AgAl3 (space group P-1, no. 2), Ag_i^{0} center, 32-atom simulation cell, Ag-rich chemical potentials by DFT (PBE) => defect formation energy 1.98 eV
L11 PtCu, Pt_Cu^{0} center, 32-atom simulation cell, Pt-rich chemical potentials by PET-OMAD-S (machine-learned potential) => defect formation energy -0.01 eV
BaFeNiAl9 (space group P-6m2, no. 187), Ni_i^{0} center, 24-atom supercell, elemental reference states by MACE-MPA-0 (machine-learned potential) => defect formation energy 0.46 eV
AgTaO3 (space group R-3c, no. 167), V_Ag^{0} center, 40-atom supercell, elemental reference states by DFT (PBEsol) => defect formation energy 0.43 eV
wurtzite MgTe, V_Mg^{0} center, 36-atom simulation cell, Te-rich chemical potentials by r2SCAN+D4 (remark: doubtful: it includes the strain energy of another functional's geometry) => defect formation energy 2.49 eV
MgCdS2 (space group P3m1, no. 156), Cd_Mg^{0} center, 36-atom supercell, elemental reference states by r2SCAN meta-GGA => defect formation energy 1.71 eV
α-Ga2O3 (space group R-3c), neutral Li interstitial, 40-atom cell, O-rich by r2SCAN meta-GGA => defect formation energy 1.22 eV
2H-WSe2, F_i^{0} center, (0001) biaxial strain ε = +2.4%, 24-atom cell, Se-rich limit by DFT-LDA (remark: doubtful: it includes the strain energy of another functional's geometry) => defect formation energy -0.66 eV